Compound & Space group & measured & Method & Result \\
\hline
orthorhombic Sr3CaSb2S & Immm & - & r2SCAN+rVV10 & electron mass (along b) 0.19 m_e; electron mass (along a) 0.34 m_e; electron mass (along c) 0.94 m_e \\
monoclinic SnTeSe & C2/m & - & r2SCAN+rVV10 & gap slope with pressure -7.5 meV/GPa; calculated gap slope with log volume 0.17 eV; calculated least direct gap slope with log volume 0.17 eV; hydrostatic bulk modulus 22.3 GPa \\
Ca7Ag2Au2 & Imm2 & - & r2SCAN & mean Bader basin volume (Ca) 17.4 Å³; mean Bader basin volume (Ag) 51.8 Å³; mean Bader basin volume (Au) 50.0 Å³ \\
C3H5N5O3Zn & Cc & - & r2SCAN+rVV10 & bulk modulus 37 GPa \\
BaCaPdSi3 & Fmmm & - & r2SCAN & states at the Fermi level 0.45 per eV per atom \\
tetragonal MgAgSn & I4/mmm & - & r2SCAN & mean Bader charge (Mg) 1.54 e; mean Bader charge (Ag) -0.90 e; mean Bader charge (Sn) -0.64 e \\
orthorhombic CaTiO3 & - & longitudinal speed of sound = 8.84 km/s (perovskite, isotropic aggregate value), transverse speed of sound = 5.07 km/s (orthorhombic, polycrystal), Debye temperature = 750 K & r2SCAN & bulk over shear modulus 1.69; longitudinal sound speed 9.18 km/s; transverse sound speed 5.28 km/s; mean sound speed 5.86 km/s; Debye temperature 781 K; minimum lattice thermal conductivity 2.2 W/(m K) \\
hexagonal BaLaSi4N7 & P63mc & - & r2SCAN & distance to the next valence band 0.20 eV \\
RbInSnBr6 & P312 & - & r2SCAN with spin–orbit coupling & valence spin splitting 49 meV; conduction spin splitting 0.00 meV \\
monoclinic Sr2Cu2In & C2/c & - & r2SCAN & reflectance (450 nm) 53 %; reflectance (550 nm) 65 %; reflectance (633 nm) 65 %; reflectance (650 nm) 66 % \\
tetragonal NbNi15Sn4 & P4/mmm & - & r2SCAN & reflectance (450 nm) 53 %; reflectance (550 nm) 60 %; reflectance (633 nm) 65 %; reflectance (650 nm) 66 % \\
Sr2Ni4GeP3 & P4mm & - & r2SCAN & electrons per atom (filled shells, P 3p) 4.1; band centre from the Fermi level (filled shells, P 3p) -4.11 eV \\
orthorhombic RbTl2Br3 & Immm & - & r2SCAN+rVV10 & formation energy -1.27 eV per atom \\
Ca2InBiSb & P21/m & - & r2SCAN+rVV10 & colour CIELAB (L*) 71; colour CIELAB (a*) 3; colour CIELAB (b*) 3; colour CIELAB (C*) 4 \\
cubic VFe2Zn & Fm-3m & - & r2SCAN & density 7.47 g/cm³ \\
LiCu2Ge & Fm-3m & - & r2SCAN & states at the Fermi level 0.23 per eV per atom \\